First-principles data

monoclinic Ba₄Ag₂N (P2₁/m, #11) by r2SCAN meta-GGA -> first-neighbor distance r(Ba–N) 2.46 Å, first-neighbor distance r(Ba–Ag) 3.40 Å
orthorhombic Sc₂MgIr₃ (Cmmm, #65) by r2SCAN meta-GGA -> real dielectric function ε_1(633 nm) -8.1, absorptive part ε_2 of the complex permittivity for 633 nm light 16
monoclinic MgPuO₄ (P2₁/c, #14) by r2SCAN meta-GGA -> magnetic moment 0.33 Bohr magnetons per atom
GaGeS (R-3m) by r2SCAN with spin–orbit coupling -> spin splitting ΔE_VB 0.00 meV, k-linear spin-splitting coefficient of the valence band 0.00 eV Å, spin-orbit-induced spin splitting in the conduction band 0.00 meV, conduction-band spin-splitting constant α 0.00 eV Å